| compound | symmetry | case | theory | calculated E_gap [eV] |
|---|---|---|---|---|
| Zn4S3Te | R3m | -1.5% uniaxial strain along [0001] | DFT-PBEsol | 0.3 |